First-principles data

formula & symmetry & system & functional & remark & result \\
\hline
W3Ge2Si4 & C2/m, monoclinic & - & PBEsol & - & bulk modulus 218 GPa \\
AgCuF4 & P21/c, monoclinic & isolated sheet, 1L & PBE+D3(BJ) & - & EA 7.28 eV \\
wurtzite ZnS & - & bromine at the sulfur position, 1 out of 18 & SevenNet-l3i5 (machine-learned potential) & - & substitution energy E_sub 0.34 eV \\
In3GaAl4P6As2 & Cm, monoclinic & - & mBJ & - & directional harmonic mean hole mass ⟨1/mh*⟩⁻¹ 0.327 m_0 \\
CoNiB2(100) surface & Pmn21, orthorhombic & slab thickness = 8.9 Å & r2SCAN+rVV10 & - & total DOS at the Fermi energy 0.533 states/eV per atom \\
MgZn2Te3 & P3m1, trigonal & - & PBE & - & lattice constant a 4.438 Å; lattice constant c 10.94 Å; theoretical density 4.784 g/cm^3; mean nearest-neighbour distance 2.697 Å; minimum distance between any two atoms 2.674 Å \\
Sc2Sb2SeS2Te3 & - & isolated sheet & PBE & doubtful: it includes the strain energy of another functional's geometry & alloy formation energy referenced to the corresponding Sc2Sb2Se3Te3 and Sc2Sb2S3Te3 sheets -7.672 meV atom⁻¹ \\
Li3Zn2SbO6 & C2/m, monoclinic & neutral lithium-on-zinc antisite defect, 36 atoms per supercell & PBE & doubtful: the moment doesn't fit the electron count, so bands are partly filled on this k-mesh & computed widest DOS gap near the Fermi level EF 2.604 eV; computed E_LUMO − E_HOMO 0.000 eV \\
Hf3O8(010) surface & Cmmm, orthorhombic & slab thickness = 16.8 Å & PBEsol & doubtful: it includes the strain energy of another functional's geometry & E_surf 0.78 J/m² \\
TiTa2Al9 & C2/m, monoclinic & - & PBEsol & - & volume 15.6 Å^3/atom \\
InGaAlN3(11-20) surface & P3m1, trigonal & slab thickness = 9.9 Å & HSE06@PBE & - & ionization potential 6.16 eV \\
Cd2ZnTe3(100) surface & I-4m2, tetragonal & slab thickness = 4.6 Å & PBE+D3(BJ) & - & ionization potential 5.35 eV \\